DFT results

| compound | system | functional | remark | potential energy (relative to the slab at rest and the projectile far away) [eV] |
|---|---|---|---|---|
| fluorinated m-HfO2(-111) (18.3 F/nm²) | one impact of a neutral 25 eV Ar atom, incident at 55° from the normal, on a line that passes 1.85 Å from F 1.2 Å above the top and 0.91 Å from F 0.9 Å above the top, slab at 0 K, at the moment of the greatest force on the projectile | r²SCAN+rVV10 on r²SCAN geometries | not checked against measurements; one trajectory, not a mean | 11.02 |
| amorphous SiO2 surface with a free OH density of 1.4 nm⁻² | one impact of a neutral 25 eV Cl atom, impacting along the normal, in-plane distances 0.34 Å from O (0.6 Å below the top) and 1.46 Å from Si (1.2 Å below the top), at 0 K, when the force on the projectile peaks | RPBE on r²SCAN geometries | not checked against measurements; one trajectory, not a mean; a learned potential made the glass | 8.89 |
| clean Si(100) (p(2×2), buckled dimers) | one impact of a neutral 25 eV Ar atom, incident at 55° from the normal, on a line that passes 0.80 Å from Si at the top and 1.31 Å from Si 1.4 Å below the top, slab at 0 K, at the moment of the greatest force on the projectile | RPBE on r²SCAN geometries | not checked against measurements; one trajectory, not a mean | 7.44 |
| reconstructed amorphous Al2O3 with F | one impact of a neutral 50 eV Ar atom, impinging along the normal 0.1 Å from the top atom (F), path 0.07 Å from F raised 1.3 Å above the top and 0.98 Å from Al at the top, 0 K substrate, snapshot at maximum force on the projectile | PBEsol on r²SCAN geometries | not checked against measurements; one trajectory, not a mean; a learned potential made the glass | 18.49 |